Calculated properties

With r2SCAN, we obtain for the threading dislocation with b = 1/3⟨11-23⟩ (mixed type) in hexagonal aluminum nitride (space group P63mc) (Burgers vector 1/3⟨11-23⟩, line along [0001], glide plane (1-100), lowest core structure found, dipole array with cores 17 Å apart) (remark: not checked against measurements; a split core, whose energy depends on the cell; the lowest core is split in two, so its energy depends on the cell) a dislocation core energy at core radius r_c = b, average of two inequivalent cores of 2.638 eV/Å and a total dislocation energy per unit length, core plus elastic, averaged over two inequivalent cores of 4.320 eV/Å. With r2SCAN, we obtain for the 30° Shockley partial in InP (space group F-43m) (Burgers vector 1/6⟨112⟩, line along ⟨110⟩, glide plane (111), core structure: glide set, with its core atoms paired along the line, dipole array with cores 20 Å apart) (remark: not checked against measurements) an E_core (r_c = b, mean of In and P cores) of 0.143 eV/Å, an average line energy of the In- and P-terminated dislocation cores, sum of core, elastic strain and fault terms of 0.340 eV/Å, a prelogarithmic energy factor of 0.104 eV/Å and a ΔV/L, averaged over the In and P cores of 1.3 Å³/Å. Calculations on the 30-degree Shockley partial in cubic aluminum phosphide (space group F-43m) (Burgers vector 1/6⟨112⟩, line along ⟨110⟩, glide plane (111), core structure: glide set, with its core atoms paired along the line, dipole array with cores 19 Å apart) with r2SCAN (remark: not checked against measurements) yield an E_core (r_c = b, mean of Al and P cores) of 0.211 eV/Å, an average line energy of the Al- and P-terminated dislocation cores, sum of core, elastic strain and fault terms of 0.459 eV/Å, a prelogarithmic energy factor of 0.134 eV/Å and a ΔV/L, averaged over the Al and P cores of 1.1 Å³/Å. With PBEsol, we obtain for 60° dislocations with b = 1/2⟨110⟩ in cubic copper (space group Fm-3m) (Burgers vector 1/2⟨110⟩, line along ⟨110⟩, glide plane (111), dipole array with cores 22 Å apart) (remark: not checked against measurements; includes a splitting whose width the cell sets) a dislocation core energy with the core cutoff radius set to b of 0.081 eV/Å. Calculations on the perfect 0° (screw) dislocation in cubic zinc telluride (space group F-43m) (Burgers vector 1/2⟨110⟩, line along ⟨110⟩, lowest core structure found, dipole array with cores 21 Å apart) with r2SCAN (remark: not checked against measurements) yield a dislocation core energy with the core cutoff radius set to b of 0.279 eV/Å, a total dislocation energy per unit length, core plus elastic of 0.520 eV/Å, a prelogarithmic energy factor of 0.218 eV/Å and a dislocation formation volume per unit length of 2.9 Å³/Å.